When Fe on Ti's site in anatase TiO2 (space group I41/amd) (charge -1, spin 5/2, about D2d symmetry, nucleus: O with 2 Ti at 1.88 to 1.95 Å and 1 Fe at 1.98 Å, 1.98 Å from the atom with the most spin, mean of 4 alike) is calculated with PBEsol on HSE06 geometries, the a_iso(¹⁷O) is -13.5 MHz, the ¹⁷O axial hyperfine parameter b with A∥ = a + 2b is -1.85 MHz, the electric quadrupole interaction constant eQV_zz/h of O-17 is -1.47 MHz and the net unpaired spin inside the atomic Voronoi polyhedron is 0.116 electrons.